Computed values

Task: estimate the r2SCAN with spin–orbit coupling result for electrons in KHCO3 (space group P21/c).
Answer: Seebeck coefficient α for a doping density of 1e+18/cm³ at 600 K -586 μV K⁻¹, Seebeck coefficient α for a doping density of 1e+19/cm³ at 600 K -388 μV K⁻¹, Seebeck coefficient α for a doping density of 1e+20/cm³ at 600 K -201 μV K⁻¹ and Seebeck coefficient α for a doping density of 1e+21/cm³ at 600 K -85 μV K⁻¹

Task: estimate the HSE06 with spin–orbit coupling result for electrons in SrSiP2 (space group I-42d).
Answer: Seebeck coefficient α for a doping density of 1e+18/cm³ at 600 K -698 μV K⁻¹, Seebeck coefficient α for a doping density of 1e+19/cm³ at 600 K -500 μV K⁻¹, Seebeck coefficient α for a doping density of 1e+20/cm³ at 600 K -308 μV K⁻¹ and Seebeck coefficient α for a doping density of 1e+21/cm³ at 600 K -134 μV K⁻¹